{"formula": "ScPt8", "sg": "I4/mmm, #139", "xc": "r2SCAN", "mean interband ε2 from 800 to 2500 nm": 55}
{"formula": "Cs2YAcS4", "sg": "P2/m", "xc": "r2SCAN+rVV10", "electron effective mass [m_e]": 0.54}
{"formula": "Y4SiSbTe2", "sg": "P2/m, #10", "case": "121Sb Mössbauer parameters", "xc": "r2SCAN+rVV10", "isomer shift against InSb (Sb) [mm/s]": 1.62, "quadrupole coupling (Sb) [mm/s]": -0.61, "field gradient Vzz (Sb) [×10²¹ V/m²]": 1.39, "field gradient's asymmetry (Sb)": 0.14}
{"formula": "Zr8Bi2S", "sg": "C2/m, #12", "xc": "r2SCAN", "nearest neighbours (Zr–S) [Å]": 2.59, "nearest neighbours (Zr–Zr) [Å]": 2.85, "nearest neighbours (Zr–Bi) [Å]": 3.00}
{"formula": "La2Rh3Ge5", "sg": "Ibam, #72", "xc": "r2SCAN", "states at the Fermi level [per eV per atom]": 0.46}
{"formula": "Ti4MnGa3", "sg": "Pmm2, #25", "xc": "r2SCAN", "formation energy [eV/atom]": -0.4}
{"formula": "Sc2TaCo5B2", "sg": "P4/mbm", "xc": "r2SCAN", "electrons per atom (filled shells, B 2p)": 2.8, "band centre from the Fermi level (filled shells, B 2p) [eV]": -4.15}
{"formula": "AgSn5Te6", "sg": "C2/m, #12", "xc": "r2SCAN+rVV10", "nearest neighbours (Ag–Te) [Å]": 3.02, "nearest neighbours (Sn–Te) [Å]": 3.09}
{"formula": "Y4GaAlO", "sg": "Cmcm", "xc": "r2SCAN", "volume [Å³/atom]": 24}
{"formula": "YPd6Zn5", "sg": "Cmmm, #65", "xc": "r2SCAN", "mean Bader basin volume (Y) [Å³]": 13.2, "mean Bader basin volume (Pd) [Å³]": 17.9, "mean Bader basin volume (Zn) [Å³]": 12.1}
{"formula": "Rb8CrZr6Br20", "sg": "Fm-3m, #225", "xc": "r2SCAN+rVV10", "formation energy [eV/atom]": -1.7}
{"formula": "Eu2Pt2In", "sg": "C2/c, #15", "xc": "r2SCAN", "states at the Fermi level [per eV per atom]": 0.65}